rev-vdW-DF2 gives AgBO2 (space group I-42d) (remark: doubtful: two programs disagree under rev-vdW-DF2) a total energy with respect to the C2/m structure of 43.15 meV per atom. PET-OMAD-S (machine-learned potential) predicts that WAlO₄ (space group Cmmm) has a total energy with respect to the C2/m structure of 21.18 meV per atom. hybrid DFT (HSE06) gives epsilon-In₂S₃ (remark: doubtful: it includes the strain energy of another functional's geometry) a total energy with respect to the C2/m structure of -7.12 meV per atom.